DD-r²SCAN gives a Zn-on-Ga substitution complexed with H in an interstitial position (Zn_Ga–H_i) in beta-Ga2O3 (4-fold O-coordinated Ga site, mean distance 1.84 Å, total magnetic moment 1 μB for q = +1 and 0 μB for q = 0) (remark: the host also self-traps holes; from an extrapolated curve; such barriers missed their lab check, and real ones can be far lower) a classical barrier to hole trapping by the defect in charge state 0, from configuration-coordinate curves of 0.02 eV.